Calculated properties

crystal & case & theory & remark & infrared intensity gained (per cell, as that of one line of the same height) [km/mol] \\
\hline
hydroxylated (101) face of α-cristobalite SiO$_{2}$ with 4.9 OH nm⁻² present as single silanols & gain peak (mostly the O-H stretch of OH bonded to Si; the higher in wavenumber of 2 such) in the infrared difference spectrum (after less before, reacting groups only, field normal to the surface, 20 cm-1 line width) of the step Zn-O-H* + HfCl4 → Zn-O-HfCl3* + HCl (earlier: ZnMe2 binds at O-H and loses Me as CH4, then H2O replaces the grafted group's Me with OH, releasing CH4), 1.6 nm² per periodic cell & r2SCAN+rVV10 & not checked against measurements; the product may have lower forms & 39 \\